Relaxed structures from a DFT study of Bi on P's site at the In core of the 30° Shockley partial in InP (F-43m)

They can include metastable forms and reference structures, such as a clean host or a free molecule. Learned potentials proposed many of the starting structures, and made any amorphous part.

The defect in the dipole's cell (BiIn288P287), relaxed in r2SCAN:
576
Lattice="22.3452 -20.4671 0.9988 21.172 20.4671 -0.9253 0 0 16.707" pbc="T T T"
P 12.998 9.792 -0.405
In 27.555 7.219 -0.255
P 27.528 9.776 -0.256
In 15.426 10.641 -0.274
In 29.921 10.642 -0.339
P 17.853 6.328 -0.228
P 25.149 6.367 -0.196
In 20.319 6.981 -0.19
Bi 20.285 9.783 -0.21
In 22.932 10.709 -0.203
P 15.459 13.199 -0.249
P 22.742 13.246 -0.162
In 17.881 14.047 -0.173
In 25.143 14.08 -0.197
In 25.218 3.81 -0.135
P 17.963 16.606 -0.079
P 25.148 16.625 -0.112
In 20.387 17.473 -0.055
In 15.85 0.418 0.034
In 22.943 0.399 0.022
P 13.512 -0.494 0.141
In 27.997 -2.981 0.234
In 13.546 -3.046 0.295
P 30.527 -7.228 0.391
P 32.974 -3.74 0.368
In 11.18 -6.571 0.487
In 32.947 -6.319 0.483
P 11.224 -4.055 0.497
P 8.741 -7.283 0.622
In 6.363 -2.987 0.74
In 35.414 -2.924 0.849
P 6.399 -0.428 0.875
In 4.06 0.471 0.996
P 42.964 -0.436 1.101
In 40.569 0.43 1.167
P 4.407 3.006 1.247
P 35.619 -0.392 1.28
In 6.858 3.835 1.306
P 6.92 6.39 1.421
In 35.925 3.888 1.52
P 9.976 -0.637 1.634
P 35.969 6.439 1.56
In 9.357 7.207 1.617
P 11.888 2.92 1.719
P 33.521 3.128 1.69
In 31.148 7.286 1.705
P 31.14 9.833 1.734
In 11.784 10.676 1.663
In 14.298 3.824 1.844
P 14.241 6.382 1.764
P 28.765 6.385 1.828
In 28.827 3.824 1.888
P 21.549 6.313 1.941
In 16.67 7.226 1.856
In 23.944 7.216 1.89
P 16.588 9.787 1.858
P 23.971 9.777 1.92
In 26.366 10.628 1.864
P 26.318 13.187 1.877
In 21.51 14.047 1.942
P 31.263 -0.454 1.978
P 19.183 2.961 1.953
P 26.428 2.965 1.957
In 21.613 3.769 1.992
P 19.068 13.256 1.955
P 21.566 16.608 2.032
In 23.977 17.475 2.005
P 24.177 -0.452 2.109
In 12.245 0.409 2.144
In 19.345 0.414 2.135
In 26.576 0.411 2.071
In 18.956 10.717 2.073
P 16.943 -0.435 2.186
P 19.53 -17.478 2.299
In 21.936 -16.616 2.251
P 22.005 -14.059 2.337
In 24.42 -13.211 2.342
In 21.996 -6.396 2.34
P 21.929 -3.842 2.263
In 17.102 -2.987 2.301
In 24.344 -3.001 2.269
In 33.507 0.661 2.332
In 17.2 -13.192 2.399
P 24.443 -10.653 2.372
P 17.204 -10.638 2.428
In 19.611 -9.795 2.377
In 26.863 -9.808 2.417
P 26.856 -7.25 2.384
P 19.584 -7.239 2.359
P 14.708 -3.851 2.411
P 29.232 -3.839 2.355
In 31.652 -2.95 2.393
In 14.755 -6.407 2.45
In 29.277 -6.396 2.459
In 9.967 -3.101 2.481
P 31.719 -10.685 2.561
In 12.382 -9.82 2.569
P 12.36 -7.269 2.612
P 34.159 -7.217 2.6
In 7.543 -6.431 2.721
In 36.593 -6.394 2.832
P 7.564 -3.88 2.78
In 7.828 0.434 2.807
P 36.657 -3.835 2.919
In 39.102 -2.999 3.015
P 2.975 -0.434 3.104
P 39.37 -0.451 3.236
In 0.586 0.439 3.163
In 36.979 0.378 3.349
P 8.134 2.933 3.379
P 37.098 2.962 3.572
In 10.59 3.726 3.747
P 10.579 6.309 3.729
In 34.775 7.269 3.665
In 32.38 3.986 3.806
P 32.346 6.514 3.796
In 12.995 7.212 3.834
P 12.966 9.785 3.784
In 29.952 10.66 3.841
In 27.563 7.232 3.921
P 27.56 9.788 3.941
In 15.378 10.642 3.929
P 15.444 13.207 3.937
P 15.526 2.97 3.969
P 30.036 2.966 3.963
In 17.955 3.812 4.024
In 25.224 3.818 4.04
P 17.885 6.371 3.954
P 25.157 6.375 3.981
In 20.303 7.217 3.987
P 20.289 9.779 4.029
In 22.705 10.64 3.976
P 22.718 13.197 4.017
In 17.858 14.09 4.038
In 25.13 14.052 3.978
In 30.123 0.386 4.106
P 22.83 2.94 4.084
P 17.933 16.637 4.125
P 25.192 16.615 4.062
In 20.364 17.472 4.129
P 27.733 -0.454 4.197
P 20.583 -0.445 4.209
In 15.66 0.425 4.236
In 22.983 0.395 4.196
P 23.13 -17.471 4.338
In 25.55 -16.611 4.343
In 20.721 -2.996 4.347
In 18.317 -16.626 4.396
P 25.627 -14.055 4.435
In 20.796 -13.209 4.431
P 23.208 -7.245 4.436
P 25.565 -3.852 4.377
P 18.318 -3.844 4.382
In 27.983 -2.996 4.418
P 13.221 -0.435 4.37
P 18.389 -14.064 4.474
In 28.051 -13.209 4.501
P 20.812 -10.649 4.463
P 28.086 -10.648 4.516
In 16.005 -9.799 4.528
In 23.226 -9.802 4.457
P 15.977 -7.248 4.521
In 18.38 -6.397 4.451
In 25.627 -6.406 4.461
P 32.989 -3.728 4.541
In 13.479 -2.986 4.478
P 13.607 -10.655 4.624
In 30.512 -9.795 4.629
P 30.53 -7.223 4.567
In 11.121 -6.358 4.675
In 32.949 -6.31 4.658
P 11.062 -3.766 4.692
P 8.741 -7.254 4.801
In 6.435 -2.997 4.909
In 35.455 -2.965 5.019
P 6.739 -0.438 4.999
In 4.294 0.43 5.139
In 33.595 0.653 5.13
P 42.882 -0.437 5.293
In 40.491 0.433 5.371
P 4.445 2.983 5.414
P 35.843 -0.468 5.483
In 6.882 3.817 5.465
P 6.929 6.379 5.585
In 35.952 3.898 5.677
P 35.979 6.446 5.741
In 9.359 7.207 5.786
In 11.768 10.679 5.849
P 11.841 2.888 5.925
P 33.566 3.104 5.862
P 14.227 6.362 5.945
In 31.144 7.296 5.903
P 31.145 9.84 5.921
In 14.274 3.797 6.032
In 28.819 3.827 6.032
P 28.763 6.387 6.003
In 16.655 7.222 6.028
P 16.639 9.783 6
In 26.317 10.619 6.019
P 19.192 2.974 6.127
P 26.423 2.966 6.133
In 21.606 3.816 6.145
P 21.53 6.371 6.078
In 23.942 7.218 6.066
P 23.909 9.775 6.059
In 19.064 10.632 6.088
P 19.086 13.194 6.096
P 26.301 13.174 6.06
In 21.504 14.046 6.11
P 31.471 -0.382 6.18
P 21.571 16.605 6.195
In 23.982 17.477 6.16
P 24.155 -0.459 6.308
P 16.969 -0.436 6.281
In 19.365 0.423 6.268
In 26.542 0.411 6.273
In 21.921 -16.614 6.431
P 21.927 -3.843 6.45
P 19.512 -17.476 6.476
P 21.999 -14.057 6.514
In 24.412 -13.2 6.52
P 24.442 -10.644 6.548
P 19.583 -7.238 6.544
In 21.995 -6.397 6.522
P 14.712 -3.856 6.537
P 29.259 -3.817 6.528
In 17.104 -2.988 6.456
In 24.342 -3.006 6.454
In 17.208 -13.188 6.575
P 17.207 -10.634 6.612
In 19.614 -9.793 6.558
In 26.863 -9.8 6.595
P 26.865 -7.241 6.56
In 14.762 -6.411 6.607
In 29.287 -6.379 6.634
In 31.68 -2.906 6.567
In 12.103 0.404 6.565
P 31.709 -10.687 6.739
In 12.388 -9.823 6.707
P 12.365 -7.275 6.701
P 34.15 -7.215 6.778
In 7.53 -6.451 6.908
In 9.928 -3.101 6.919
In 36.583 -6.393 7.021
P 7.529 -3.904 7
P 36.64 -3.836 7.13
In 39.073 -2.97 7.216
P 3.006 -0.427 7.191
In 7.682 0.447 7.232
In 0.61 0.439 7.28
P 39.307 -0.423 7.465
In 36.913 0.464 7.606
P 8.091 2.966 7.581
P 9.933 -0.628 7.744
P 37.098 3.017 7.763
In 34.765 7.282 7.841
In 10.56 3.746 7.942
P 10.572 6.324 7.907
P 12.993 9.794 7.947
In 32.368 3.902 7.954
P 32.358 6.455 7.962
In 12.992 7.221 8.01
In 29.915 10.642 8.014
P 15.556 2.977 8.142
P 30.003 2.997 8.129
P 17.895 6.39 8.126
In 27.553 7.216 8.098
P 20.294 9.777 8.146
P 27.52 9.773 8.098
In 15.421 10.637 8.078
P 15.459 13.199 8.104
In 30.181 0.45 8.21
P 22.816 2.961 8.243
In 17.969 3.837 8.197
In 25.221 3.815 8.218
P 25.146 6.371 8.158
In 20.317 7.221 8.162
In 22.706 10.628 8.151
P 22.698 13.185 8.192
In 25.105 14.034 8.157
In 17.882 14.055 8.182
P 25.13 16.59 8.241
P 27.788 -0.439 8.343
P 17.959 16.612 8.276
In 20.384 17.475 8.299
P 20.536 -0.435 8.392
In 15.86 0.443 8.387
In 22.943 0.408 8.376
P 23.138 -17.473 8.503
In 25.559 -16.614 8.501
In 20.705 -2.987 8.524
P 13.523 -0.479 8.494
In 18.329 -16.614 8.582
P 25.629 -14.058 8.6
In 20.799 -13.205 8.611
P 20.819 -10.647 8.641
In 23.231 -9.8 8.637
P 23.216 -7.244 8.612
In 18.367 -6.389 8.629
In 25.636 -6.402 8.637
P 18.297 -3.832 8.56
P 25.582 -3.848 8.551
In 13.55 -3.034 8.649
In 27.999 -2.983 8.587
P 18.393 -14.055 8.654
In 28.056 -13.223 8.668
P 28.079 -10.659 8.691
In 15.994 -9.793 8.706
P 15.959 -7.236 8.702
P 30.522 -7.228 8.745
P 32.969 -3.737 8.721
P 13.587 -10.628 8.802
In 30.499 -9.8 8.805
In 11.18 -6.568 8.84
In 32.939 -6.315 8.837
P 11.228 -4.051 8.85
P 8.74 -7.283 8.976
In 6.347 -3.007 9.094
In 35.407 -2.918 9.201
P 6.394 -0.443 9.228
In 4.06 0.468 9.349
P 42.961 -0.435 9.455
In 40.569 0.438 9.52
P 35.616 -0.387 9.633
P 4.407 3.003 9.601
In 6.857 3.833 9.659
P 6.918 6.389 9.774
In 35.925 3.891 9.874
P 35.97 6.441 9.914
P 9.977 -0.637 9.987
P 33.521 3.13 10.045
In 9.354 7.207 9.969
In 11.77 10.679 10.007
P 11.892 2.923 10.071
P 14.242 6.386 10.115
In 31.151 7.284 10.055
P 31.146 9.831 10.078
In 14.303 3.829 10.196
In 28.831 3.821 10.24
P 28.768 6.381 10.178
In 16.666 7.234 10.201
In 23.94 7.221 10.247
P 16.644 9.792 10.172
P 23.91 9.778 10.238
In 19.067 10.639 10.2
In 26.318 10.625 10.191
P 26.308 13.182 10.23
P 31.263 -0.453 10.334
P 19.184 2.974 10.305
P 26.432 2.964 10.308
In 21.6 3.816 10.318
P 21.528 6.372 10.258
P 19.084 13.199 10.269
In 21.501 14.047 10.287
In 26.579 0.41 10.422
P 21.564 16.605 10.383
In 23.976 17.468 10.356
P 24.182 -0.457 10.454
P 16.947 -0.427 10.538
In 12.245 0.412 10.497
In 19.349 0.424 10.486
In 21.938 -16.615 10.605
P 21.931 -3.842 10.615
In 24.347 -3.005 10.62
P 19.531 -17.472 10.653
P 22.005 -14.058 10.691
In 24.42 -13.21 10.696
P 24.442 -10.653 10.727
In 19.613 -9.794 10.731
P 26.855 -7.251 10.739
P 19.585 -7.239 10.712
In 21.997 -6.396 10.693
P 29.232 -3.84 10.71
In 17.104 -2.98 10.652
In 31.65 -2.949 10.748
In 33.506 0.664 10.688
In 17.201 -13.191 10.753
P 17.206 -10.637 10.782
In 26.861 -9.809 10.773
In 14.756 -6.403 10.802
In 29.275 -6.396 10.815
P 14.71 -3.846 10.763
In 9.964 -3.102 10.833
P 31.709 -10.685 10.91
In 12.387 -9.818 10.919
P 34.153 -7.214 10.95
P 12.362 -7.268 10.963
In 7.536 -6.436 11.072
P 7.56 -3.884 11.132
In 36.586 -6.388 11.176
In 7.825 0.43 11.158
P 36.651 -3.829 11.269
In 39.093 -2.982 11.36
P 2.975 -0.439 11.457
In 0.587 0.439 11.516
P 39.366 -0.439 11.586
In 36.973 0.385 11.702
P 8.133 2.929 11.731
P 37.096 2.967 11.927
In 34.775 7.27 12.02
In 10.589 3.725 12.097
P 10.578 6.308 12.08
P 32.346 6.516 12.15
P 12.966 9.786 12.112
In 32.379 3.987 12.161
In 12.994 7.212 12.185
In 15.377 10.644 12.225
In 29.951 10.659 12.177
P 15.525 2.97 12.322
P 30.036 2.967 12.318
P 17.885 6.371 12.3
P 25.156 6.374 12.33
In 20.303 7.217 12.339
In 27.562 7.23 12.267
P 20.289 9.779 12.262
P 27.559 9.787 12.251
In 22.704 10.64 12.328
P 15.444 13.209 12.273
In 17.858 14.092 12.336
In 25.13 14.051 12.334
P 22.83 2.937 12.395
In 17.955 3.812 12.381
In 25.223 3.816 12.387
P 22.718 13.197 12.363
P 25.191 16.614 12.416
In 22.983 0.392 12.532
In 30.122 0.387 12.461
P 17.933 16.638 12.453
In 20.363 17.472 12.479
P 27.732 -0.454 12.551
P 20.583 -0.446 12.558
In 15.661 0.425 12.589
P 23.131 -17.471 12.691
In 25.551 -16.611 12.696
P 25.565 -3.852 12.731
P 18.319 -3.844 12.733
In 20.721 -2.997 12.698
P 13.221 -0.435 12.723
In 18.316 -16.625 12.751
P 18.389 -14.062 12.829
P 25.628 -14.055 12.789
In 20.796 -13.208 12.785
P 20.813 -10.649 12.818
In 23.226 -9.802 12.812
P 23.208 -7.245 12.79
In 18.38 -6.397 12.803
In 25.628 -6.406 12.816
In 13.478 -2.986 12.83
In 27.983 -2.996 12.773
In 28.051 -13.209 12.855
P 28.087 -10.648 12.872
In 16.005 -9.799 12.881
P 15.977 -7.248 12.873
P 30.53 -7.223 12.922
P 32.988 -3.727 12.896
P 13.607 -10.654 12.977
In 30.512 -9.795 12.984
In 11.12 -6.358 13.025
In 32.949 -6.31 13.012
P 11.061 -3.766 13.043
P 8.741 -7.255 13.149
In 6.434 -2.997 13.262
In 35.454 -2.964 13.373
P 6.739 -0.437 13.352
In 4.294 0.43 13.49
In 33.593 0.655 13.487
P 42.882 -0.436 13.645
In 40.491 0.433 13.724
P 35.841 -0.467 13.837
P 4.446 2.984 13.767
In 6.883 3.819 13.816
P 6.931 6.38 13.938
In 35.951 3.899 14.033
P 35.978 6.447 14.096
In 9.362 7.207 14.139
P 33.565 3.106 14.218
In 11.785 10.677 14.194
In 18.947 10.708 14.212
P 11.835 2.885 14.277
P 14.224 6.358 14.296
In 31.141 7.298 14.255
P 16.575 9.777 14.314
P 31.136 9.841 14.266
In 26.365 10.621 14.344
In 14.267 3.792 14.382
In 28.814 3.83 14.384
P 21.551 6.312 14.395
P 28.759 6.39 14.353
In 16.655 7.212 14.373
In 23.946 7.214 14.423
P 23.97 9.774 14.376
P 19.071 13.245 14.41
P 26.312 13.178 14.412
P 31.47 -0.382 14.535
P 19.19 2.961 14.479
P 26.418 2.966 14.484
In 21.619 3.767 14.472
In 21.511 14.045 14.454
P 21.573 16.606 14.546
In 23.982 17.483 14.511
P 16.966 -0.445 14.633
In 19.362 0.412 14.619
In 26.539 0.412 14.624
P 24.151 -0.456 14.653
P 19.512 -17.476 14.83
In 21.922 -16.614 14.784
P 21.926 -3.844 14.802
In 17.102 -2.996 14.808
In 24.34 -3.004 14.805
P 22 -14.057 14.868
In 17.207 -13.188 14.93
In 24.413 -13.2 14.874
P 24.444 -10.643 14.903
In 19.612 -9.793 14.912
P 19.582 -7.238 14.897
P 26.866 -7.239 14.915
In 21.994 -6.397 14.875
P 14.709 -3.86 14.889
P 29.259 -3.816 14.883
In 31.681 -2.906 14.923
In 12.101 0.401 14.918
P 17.205 -10.634 14.967
In 26.866 -9.799 14.951
In 14.76 -6.414 14.96
In 29.289 -6.378 14.99
P 31.721 -10.686 15.09
In 12.382 -9.825 15.058
P 12.362 -7.276 15.053
P 34.157 -7.217 15.129
In 7.537 -6.447 15.258
In 9.93 -3.1 15.271
In 36.59 -6.397 15.366
P 7.532 -3.9 15.352
P 36.644 -3.84 15.48
P 3.005 -0.422 15.543
In 39.081 -2.983 15.561
In 0.609 0.44 15.632
In 7.684 0.453 15.583
P 39.31 -0.433 15.815
P 8.091 2.971 15.933
In 36.917 0.458 15.959
P 9.931 -0.627 16.098
P 37.099 3.012 16.116
In 34.761 7.282 16.196
In 10.561 3.747 16.295
In 32.364 3.903 16.308
P 10.573 6.325 16.261
P 32.353 6.458 16.316
In 12.994 7.219 16.364
P 15.526 2.944 16.494
P 29.998 3 16.483
In 30.177 0.453 16.564
P 22.814 2.95 16.597
In 17.938 3.785 16.55
P 20.535 -0.44 16.746
P 27.784 -0.437 16.697
P 23.138 -17.472 16.856
In 18.329 -16.616 16.937
In 25.56 -16.613 16.854
P 18.295 -3.836 16.914
P 25.579 -3.843 16.905
In 20.702 -2.991 16.877
P 18.393 -14.056 17.008
P 25.631 -14.057 16.954
In 20.799 -13.205 16.965
In 28.059 -13.222 17.021
P 28.087 -10.657 17.045
P 20.819 -10.647 16.995
In 23.231 -9.799 16.99
P 23.216 -7.243 16.966
In 18.364 -6.393 16.983
In 25.634 -6.399 16.991
In 15.988 -9.795 17.06
P 15.956 -7.238 17.055
P 13.579 -10.628 17.155
In 30.511 -9.801 17.158
